Computed values

| Formula | Space group | Method | Remark | Conduction-band effective mass [mₑ] |
|---|---|---|---|---|
| ordered Cd$_{0.5}$Zn$_{1.5}$SnO$_{4}$ | R-3m | DFT (PBEsol) | doubtful: the gap is so narrow that the bands may be inverted | 0.16 |